[HSE06+D3(BJ)] ordered In₀.₅Ga₀.₅S in R3m, -0.5% uniaxial strain along [0001]: theoretical energy gap = 1.91 eV
[HSE06] MgSc2In in Fm-3m: theoretical energy gap = 0.00 eV
[LDA+U] scheelite-type calcium tungsten oxide: theoretical energy gap = 4.15 eV
[mBEEF] CaCuMnGe₂ (calcium copper manganese germanide) in I-4m2: theoretical energy gap = 0.00 eV
[HSE06] Ge₄S₂SeTe in Cm: theoretical energy gap = 0.62 eV
[HSE06] Hf-Ta-Cu compound Hf₂TaCu in P4/mmm: theoretical energy gap = 0.00 eV
[HSE06] lanthanum tantalate in I4₁/a, +2.4% biaxial strain in the (001) plane: theoretical energy gap = 6.30 eV
[PBEsol] Ti-V-Ni-Zn compound TiV₃NiZn in I4/mmm: theoretical energy gap = 0.00 eV
[HSE06] Ru-Co-Al compound Ru₃Co₂Al₅ in P2/m: theoretical energy gap = 0.00 eV
[optPBE-vdW] BaSrH3Br in C2/m: theoretical energy gap = 2.33 eV
[HSE06] MgZn2In2O6 in R3m, +2% biaxial strain in the (11-20) plane, other dimensions held: theoretical energy gap = 2.53 eV
[HSE06] Cs2AgAlCl6 in Fm-3m: theoretical energy gap = 3.75 eV
[HSE06] WC-type ruthenium monoboride, +3.6% biaxial strain in the (11-20) plane, other dimensions held: theoretical energy gap = 0.00 eV
[HSE06] tellurium dioxide in P2₁2₁2₁: theoretical energy gap = 4.11 eV [measured: TeO2 (amorphous): optical gap 3.79 eV (UV optical absorption)]
[HSEsol+SOC] ordered Sr₀.₈Ca₀.₂O in I4/m: theoretical energy gap = 4.75 eV
[PBEsol] yttrium sulfide fluoride in Pnma: theoretical energy gap = 3.04 eV
[QSGW] CaZrH6 in Fm-3m: theoretical energy gap = 6.16 eV
[LDA] monoclinic arsenic(III) selenide in P2₁/c (remark: doubtful: the k-points may have missed a band edge, or a crossing of bands): theoretical energy gap = 1.23 eV [measured: band gap 1.8 eV]
[r2SCAN] CuAl4Si in R-3m: theoretical energy gap = 0.00 eV
[r2SCAN] B₂Al₂PAs₃ in Cm: theoretical energy gap = 0.73 eV
[r2SCAN0] Pb3ZnSTe3 in R3m (remark: doubtful: this method may have relaxed the cell to another structure than the given one): theoretical energy gap = 1.42 eV
[r2SCAN] RbKCd₂As₂ (rubidium potassium cadmium arsenide) in P4mm: theoretical energy gap = 0.59 eV
[HSE06] strontium tungstate in P2/c: theoretical energy gap = 4.80 eV
[LDA] Tl₂Al₂SeTe₃ in P3m1: theoretical energy gap = 0.00 eV
[DD-RSH-CAM] Tl2SeI4 in I4/mmm: theoretical energy gap = 2.34 eV
[HISS] GaAl₃N₃P in Cm, +1.5% biaxial strain in the (010) plane (remark: doubtful): theoretical energy gap = 0.82 eV
[GW (G0W0 from r2SCAN)] RbAsTe₂ in R3m: theoretical energy gap = 1.28 eV
[HSE06] barium metatantalate in P4/mmm: theoretical energy gap = 3.66 eV [measured: BaTa2O6 (orthorhombic): band gap 4.1 eV]
[HSE06] Ga₃Al₂N₄Sb in Cm: theoretical energy gap = 0.00 eV
[evGW@r2SCAN] C₂BiO₃ in C2/m, -2.4% biaxial strain in the (100) plane, other dimensions held: theoretical energy gap = 4.38 eV
[PBEsol] TiIrGeSi in P4mm: theoretical energy gap = 0.00 eV
[PBEsol+D3(BJ)] GaAl₂P₂As in P3m1, -1% uniaxial strain along [11-20]: theoretical energy gap = 1.14 eV